Computed values

| Compound | Space group | System | Theory | Result |
|---|---|---|---|---|
| trigonal BaScHg2Al2 | P-3m1 | - | SevenNet-l3i5 (machine-learned potential) | minimum optical phonon frequency ω_min at the Γ point (imaginary modes negative) 52.58 cm^-1 |
| Ca2AuN | R3m | - | PET-MAD-S 1.6 (machine-learned potential) | minimum optical phonon frequency ω_min at the Γ point (imaginary modes negative) 82.59 cm^-1 |
| hexagonal Zr2CSb | P63/mmc | - | HSE06 | minimum optical phonon frequency ω_min at the Γ point (imaginary modes negative) 82.74 cm^-1 |
| tetragonal SmIr2Sn2 | I4/mmm | - | MACE-MPA-0 (machine-learned potential) | minimum optical phonon frequency ω_min at the Γ point (imaginary modes negative) 60.81 cm^-1 |
| trigonal Mg2Hg2SeTe3 | P3m1 | - | PBEsol | minimum optical phonon frequency ω_min at the Γ point (imaginary modes negative) 20.46 cm^-1 |
| rhombohedral KNa4Br5 | R-3m | in the unit cell of KNa4Cl5 | PET-MAD-S 1.6 (machine-learned potential) | minimum optical phonon frequency ω_min at the Γ point (imaginary modes negative) 56.23 cm^-1 |
| rhombohedral Pb4SnTe5 | R-3m | under biaxial strain of -2% in the (0001) plane | GFN1-xTB (tight binding) | minimum optical phonon frequency ω_min at the Γ point (imaginary modes negative) 48.00 cm^-1 |
| monoclinic HgZn2CdSSe3 | Cm | under biaxial strain of +0.75% in the (001) plane | HSE06 | minimum optical phonon frequency ω_min at the Γ point (imaginary modes negative) 31.35 cm^-1 |
| cubic CrAl4 | Im-3m | - | AM05 | minimum optical phonon frequency ω_min at the Γ point (imaginary modes negative) -59.52 cm^-1 |
| InGa5P6 | Pmm2 | - | PET-OMat-S (machine-learned potential) | minimum optical phonon frequency ω_min at the Γ point (imaginary modes negative) 58.79 cm^-1; κl,avg (300 K) 38.98 W/mK; isotropic average of the lattice thermal conductivity tensor at 300 K in the absence of isotopic disorder 40.72 W/mK |
| monoclinic Ba2N2H | C2/c | +2% biaxial strain in (001), no Poisson relaxation | r2SCAN | minimum optical phonon frequency ω_min at the Γ point (imaginary modes negative) 52.33 cm^-1 |
| InTeS | Cmcm | at 4.5 GPa | PET-OMAD-S (machine-learned potential) | minimum optical phonon frequency ω_min at the Γ point (imaginary modes negative) 38.66 cm^-1 |